compound	symmetry	method	result	lab value
Ti₂MgO₅	P2₁, no. 4	r2SCAN shifted to the HSE06 gap	refractive index n along [010] at λ = 589 nm 2.10; index of refraction at 589 nm for light polarized 18° from the c-axis 2.15; index of refraction at 11° to the a-axis for a wavelength of 589 nm 2.19	Ti2MgO5 (Cmcm): refractive index = 2.19 (at 589 nm, middle principal value)
La8CoRhAu2	P2/m	DFT (r2SCAN)	avg. Bader charge (La) 1.01 e; avg. Bader charge (Co) -1.84 e; avg. Bader charge (Rh) -2.09 e; avg. Bader charge (Au) -2.09 e	-
LaTiB4	P6/mmm	DFT (r2SCAN)	λ_dip (reflectance) 610 nm; R at the reflectance dip 51 %	-
CuRhCa₄	C2/c, no. 15	DFT (r2SCAN)	G-modulus 13.8 GPa; Young modulus 36.1 GPa; Poisson's ratio ν 0.31; volumetric mass density 3.22 g/cm^3; K 31.4 GPa; elastic anisotropy index Aᵁ 1.5	-
Ga₃Mo₄Ti₂C₃	C2/c, no. 15	DFT (r2SCAN)	mean atomic volume 13.3 A^3/atom	-
Pd₄LaAs₂	P4₂/mnm, no. 136	DFT (r2SCAN)	bulk modulus B 136 GPa	-
C₇H₇IN₂O₃	P1̄, no. 2	r2SCAN+rVV10	N 2p orbital occupancy per atom 2.9; normalized first moment of the occupied N 2p projected density of states about the VBM -6.92 eV; I 5p orbital occupancy per atom 4.9; normalized first moment of the occupied I 5p projected density of states about the VBM -2.32 eV	-
CsBa2CoO4	Cmcm	r2SCAN+U shifted to the HSE06 gap	absorption threshold for vertical transitions at α = 1 μm⁻¹ 3.17 eV; calculated excess of the optical onset over the energy gap 0.24 eV; absorption threshold for vertical transitions at α = 10 μm⁻¹ 3.89 eV; coefficient of direct absorption for 589 nm light 0.00 per μm; theoretical maximum power conversion efficiency of a 0.5 μm thick solar cell from direct absorption 3.4 %	-
RuNi₃La₃	C2/m, no. 12	DFT (r2SCAN)	unscreened plasma frequency 1.85 eV; square root of the mean-square Fermi velocity 1.90 ×10⁵ m/s; electrical resistivity times electron MFP 30.3 ×10⁻¹⁶ Ω m²; minimum plasma frequency 1.72 eV; Drude plasma energy (maximum over directions) 1.96 eV; electrical resistivity times electron mean free path (ρ·λ) for transport along the best axis 27.6 ×10⁻¹⁶ Ω m²	-
VFe2Pd	P4/mmm	DFT (r2SCAN)	magnetic moment per atom 0.70 μ_B/atom	-
FeI2F2	Cmmm	r2SCAN+U+rVV10	magnetic moment per atom 0.00 μ_B/atom	-
Y2Co5Ga2	R-3m	DFT (r2SCAN)	mean atomic volume 15.0 A^3/atom	-